Simulation summary

When Sc3CoIn2(110) surface (P4/mmm) (6.7-Å-thick slab) is calculated with vdW-DF2, the work function φ is 3.58 eV.
When CaB2C2(100) surface (I4/mcm) (10.7-Å-thick slab) is calculated with HSE06 hybrid DFT, the EA is 3.58 eV.
When a neutral Mo-on-W antisite defect (site 1 of 2) in W4MoSi10 (Immm) (calculated in a cell of 30 atoms) is calculated with DFT (PBEsol), the electronic DOS in a window of about ±0.4 eV centered on the Fermi energy is 0.124 states/eV per atom.
When a neutral Te vacancy (site 2 of 2) in Y8PtGe3Te4 (R-3m) (calculated in a cell of 32 atoms) is calculated with BEEF-vdW, the electronic DOS in a window of about ±0.4 eV centered on the Fermi energy is 0.515 states/eV per atom.
We ran HSE06 hybrid DFT on Ba2S5O (C2) and found that its V/N is 28.5 Å³ per atom.
When a Cd substitutional on Co in Ta2Co (I4/mcm) (1 in every 8 substituted) is calculated with DFT (PBEsol), the electronic DOS in a window of about ±0.4 eV centered on the Fermi energy is 0.931 states/eV per atom.
We ran PBEsol+D3(BJ) on B3N2P (I-4m2) (remark: doubtful: it includes the strain energy of another functional's geometry) and found that its formation energy is -0.67 eV/atom.
When LaGa2Ge2(11-20) surface (P-3m1) (6.6-Å-thick slab) is calculated with DFT (PBEsol), the work function φ is 3.71 eV.